{"formula": "gaseous WO", "case": "name: tungsten monoxide", "xc": "CCSD(T)//ωB97X-D3(BJ)", "remark": "includes a large, rough spin-orbit shift; a ground state's spin is unsure", "EA_adiab [eV]": 0.93}
{"formula": "gaseous MoCp(CO)3", "case": "name: tricarbonyl(cyclopentadienyl)molybdenum", "xc": "B2GP-PLYP-D3(BJ)//ωB97X-D3(BJ)", "remark": "this method's mean absolute error is over its lab check's limit", "EA_adiab [eV]": 2.71}
{"formula": "gaseous ZnEt2(NH3)", "case": "name: amminediethylzinc", "xc": "CCSD(T)//ωB97X-D3(BJ)", "remark": "not checked against measurements; more diffuse functions might bind the anion more; the ion is at best metastable; a dipole-bound anion wouldn't show in this basis", "adiabatic electron affinity for forming the anion as weakly bound fragments [eV]": -0.56}
{"formula": "gaseous GaCl2(NiPr2)", "case": "name: dichloro(diisopropylamido)gallium", "xc": "ωB97M-V//ωB97X-D3(BJ)", "remark": "not checked against measurements", "EA_adiab [eV]": 1.15, "vertical detachment energy of the anion [eV]": 2.34}